amorphous Al–B–Na–Sr–O (22.7 at.% Al, 12 at.% B, 6 at.% Na, 2.1 at.% Sr and 57.2 at.% O) | r2SCAN+rVV10 (remark: a learned potential made the glass) | density: 2.680 g/cm³ | E: 77.4 GPa | average cation coordination number: 4.25 | mean bond length: 1.891 angstrom | formation energy E$_f$: -2.93 eV/atom
amorphous Zr–Nb–Ti–O (11.3 at.% Zr, 11 at.% Nb, 9.1 at.% Ti and 68.5 at.% O) | r2SCAN with HSE06's shift (remark: a learned potential made the glass) | computed E$_g$ (Tauc): 4.17 eV | refractive index n at λ = 633 nm: 2.254